PBEsol on HSE06 geometries predicts that Be on C's site in 4H-SiC (P63mc) (4H polytype, charge -1, spin 1/2, on the quasi-cubic site of C, about Cs symmetry, nucleus: Si with 4 C at 1.88 to 1.90 Å, 4.76 Å from the atom with the most spin, mean of 2 alike) (remark: rough, as it's sensitive to the k-mesh; the isotropic part lacks core polarization) has a Fermi-contact hyperfine coupling a for silicon-29 of -4.34 MHz and an anisotropic ²⁹Si hyperfine constant b (A∥ = a + 2b) of -2.82 MHz.